{"formula": "Ba2Fe2O5", "sg": "P4/mmm", "xc": "Boltzmann equation in r2SCAN+U", "wave-like tunneling fraction of the lattice thermal conductivity at 300 K from the Boltzmann transport equation with r2SCAN+U [%]": 8.64, "mode-averaged phonon linewidth normalized by frequency at 300 K in r2SCAN with a Hubbard U correction [%]": 3.5}
{"formula": "trigonal Fe₂Co₃Al(01-12) slab", "sg": "P-3m1", "xc": "r2SCAN", "surface energy per unit area [J/m2]": 2.61}
{"formula": "half-Heusler HfPtSn", "xc": "an optimally tuned hybrid (PBE-based)", "tuned percentage of short-range HF exchange [%]": 15.6, "second central moment of the Wannier function used in the tuning procedure [Å²]": 5.58}
{"formula": "cubic MgHg₁₂", "sg": "Im-3", "xc": "PBEsol", "crystallographic density Dx [g/cc]": 13.50, "energy above the lowest-energy combination of other phases [meV per atom]": 0, "DOS at the Fermi level [per eV per atom]": 0.33}
{"formula": "MnVSbO6", "sg": "Pbcn", "xc": "r2SCAN+U", "formation energy [eV atom⁻¹]": -2.07}
{"formula": "rhombohedral Lu₆TeO₁₂", "sg": "R-3", "xc": "r2SCAN", "formation energy [eV atom⁻¹]": -3.36}
{"formula": "rhombohedral Sr₈PtN₄", "sg": "R-3m", "xc": "r2SCAN+rVV10", "crystallographic density Dx [g/cc]": 4.44, "energy above the lowest-energy combination of other phases [meV per atom]": 19, "E_coh [eV atom⁻¹]": 3.87, "DOS at the Fermi level [per eV per atom]": 0.13}
{"formula": "K2TeOF4", "sg": "Cmcm", "xc": "r2SCAN+rVV10", "formation energy [eV atom⁻¹]": -2.48}